Simulation summary

Q: What does PBEsol on r2SCAN+rVV10 geometries give for anatase-type TiO2 with Ti-site co-doping by 1 La and 1 P per 16 formula units (most stable arrangement identified, P1 cell fully relaxed at 0 GPa, ideal anatase axis convention with a ≤ b) (remark: this method missed its lab check)?
A: The electronic contribution to the permittivity along a is 6.39, the clamped-ion permittivity along the b axis is 5.88 and the clamped-ion dielectric constant in the c direction is 5.57.

Task: estimate the r2SCAN+rVV10 on rev-vdW-DF2 geometries result for an ordered monolayer of the alcohol C4H10O (R-OH → RO* + H*, R = butyl, H* on a surface anion) on bare hexagonal La2O3(0001) (2.99 molecules per nm², 2 per cell) (remark: this kind of calculation missed its lab check; such changes were mostly too negative; includes a rearrangement of the surface).
Answer: Φ_coated − Φ_uncoated (step in E_vac at zero band bending) -1.03 eV